Calculated properties

Crystal, Space group, System, Method, Remark, Result
lutetium nickel borocarbide, I4/mmm, "neutral native C interstitial, periodic cell with 30 atoms", LDA, -, average DOS within approximately ±0.4 eV of the Fermi level 0.368 states/eV per atom
Ti6VW3Si6, P312, -, GGA-PBE, "doubtful: the average over energy may be far from the value at the Fermi level itself, and can even change the other way", average DOS within approximately ±0.4 eV of the Fermi level 0.705 states/eV per atom
GST124, R-3m, "neutral Sb vacancy defect, periodic cell with 28 atoms", GGA-PBEsol, -, average DOS within approximately ±0.4 eV of the Fermi level 0.509 states/eV per atom
TaW2MoN4, P-3m1, "vanadium dopant on a Ta site, 1 in every 4 substituted", r2SCAN+rVV10, -, average DOS within approximately ±0.4 eV of the Fermi level 0.426 states/eV per atom
B5N3As2, R3m, "Sn dopant on an As site (site 2 of 2), Sn doping level: 16.7%", GGA-PBEsol, -, average DOS within approximately ±0.4 eV of the Fermi level 0.138 states/eV per atom
Ta3Nb4W, Pmmm, -, LDA, -, average DOS within approximately ±0.4 eV of the Fermi level 1.203 states/eV per atom; ΔH_mix relative to Ta3W5 (Pmmm) and Ta3Nb5 (Pmmm) 9.641 meV/atom
ThAl2, Fd-3m, -, LDA, -, average DOS within approximately ±0.4 eV of the Fermi level 0.841 states/eV per atom
WTaSe3Te, P3m1, "neutral W vacancy, 24-atom cell", vdW-DF-cx, -, average DOS within approximately ±0.4 eV of the Fermi level 0.795 states/eV per atom
Ti4Ge2Ni3Si3, C2, -, optB88-vdW, -, average DOS within approximately ±0.4 eV of the Fermi level 0.784 states/eV per atom
PtSeTe, P3m1, "neutral interstitial F, periodic cell with 27 atoms", PBE+D3(BJ), -, average DOS within approximately ±0.4 eV of the Fermi level 0.290 states/eV per atom
TaNb2CN2, Immm, -, LDA (VWN), -, average DOS within approximately ±0.4 eV of the Fermi level 0.435 states/eV per atom
LiAuCu, Imma, "Al dopant on a Li site, Al doping level: 8.33%", AM05, -, average DOS within approximately ±0.4 eV of the Fermi level 0.299 states/eV per atom
CoAl6, R-3m, -, LDA, -, average DOS within approximately ±0.4 eV of the Fermi level 0.503 states/eV per atom; degree of spin polarisation around E_F -6.68 %; maximum site-projected spin moment 0.358 μB
GeSi3C, P1, -, r²SCAN, -, average DOS within approximately ±0.4 eV of the Fermi level 0.045 states/eV per atom
PtTe2, P-3m1, "neutral Pt-on-Te antisite, 27-atom cell", GGA-PBE, -, average DOS within approximately ±0.4 eV of the Fermi level 0.364 states/eV per atom
Sn2S2SeTe, P3m1, under -0.75% of biaxial strain in the (0001) plane (on the ordered crystal's own axes), PBEsol+D3(BJ), -, average DOS within approximately ±0.4 eV of the Fermi level 0.262 states/eV per atom
B5AlSb6, P3m1, "Sn substituting for B (site 3 of 5), 1 in 20", GGA-PBEsol, doubtful, average DOS within approximately ±0.4 eV of the Fermi level 0.140 states/eV per atom
NbWS2Se2, P-6m2, "N dopant on a Se site, N doping level: 25%", GFN1-xTB (tight binding), -, average DOS within approximately ±0.4 eV of the Fermi level 0.385 states/eV per atom
ZrWSe2Te2, P3m1, "Ga dopant on a Zr site, 1 in every 4 substituted", rev-vdW-DF2, -, average DOS within approximately ±0.4 eV of the Fermi level 0.205 states/eV per atom
GeSi5C5Sn, P3m1, "Ga substituting for Si (site 1 of 5), 1 in 15", GFN1-xTB (tight binding), -, average DOS within approximately ±0.4 eV of the Fermi level 0.035 states/eV per atom
InGaTe2, R-3m, "Sn substituting for Ga, 1 in 7", GGA-PBEsol, -, average DOS within approximately ±0.4 eV of the Fermi level 0.427 states/eV per atom
Ga3N2P, P3m1, "Si substituting for Ga (site 3 of 6), 1 in 18", r²SCAN, -, average DOS within approximately ±0.4 eV of the Fermi level 0.099 states/eV per atom
Pd6Si2Ge, P3, "neutral Si vacancy defect (site 2 of 2), periodic cell with 27 atoms", LDA, -, average DOS within approximately ±0.4 eV of the Fermi level 0.352 states/eV per atom
Ti3CoPt2GeSi2, Amm2, -, r²SCAN, "doubtful: the average over energy may be far from the value at the Fermi level itself, and can even change the other way", average DOS within approximately ±0.4 eV of the Fermi level 0.645 states/eV per atom
Ti3ZrCrN5, Cm, -, optB86b-vdW, "doubtful: the k-mesh, or the interpolation on it, may be too coarse", average DOS within approximately ±0.4 eV of the Fermi level 0.463 states/eV per atom
WSiC2, R3m, "neutral C-on-W antisite, periodic cell with 28 atoms", revPBE, -, average DOS within approximately ±0.4 eV of the Fermi level 0.374 states/eV per atom
Au2CuSn3, Cmc21, "As dopant on a Sn site (next to 4 Au and 2 Cu), As doping level: 16.7%", GGA-PBEsol, -, average DOS within approximately ±0.4 eV of the Fermi level 0.368 states/eV per atom
Pt2Al3, P-3m1, "neutral interstitial O, 30-atom supercell at -0.8% (0001) epitaxial strain", GGA-PBEsol, -, average DOS within approximately ±0.4 eV of the Fermi level 0.207 states/eV per atom
WMoTe4, P21/m, "Sb substituting for Te (site 1 of 4), 12.5% Sb", PBE+rVV10L, -, average DOS within approximately ±0.4 eV of the Fermi level 0.338 states/eV per atom
Ca2Y2CAs2, P-6m2, "neutral C vacancy defect, periodic cell with 28 atoms", GGA-PBEsol, -, average DOS within approximately ±0.4 eV of the Fermi level 0.321 states/eV per atom
NbWMo2S8, P1, "neutral interstitial H, periodic cell with 24 atoms", GFN1-xTB (tight binding), -, average DOS within approximately ±0.4 eV of the Fermi level 0.200 states/eV per atom
WMo2VSe8, P-6m2, "neutral Mo vacancy defect, periodic cell with 36 atoms", GGA-PBE, -, average DOS within approximately ±0.4 eV of the Fermi level 0.412 states/eV per atom; degree of spin polarisation around E_F -6.57 %; M_tot per cell 3.099 μB; maximum site-projected spin moment 1.107 μB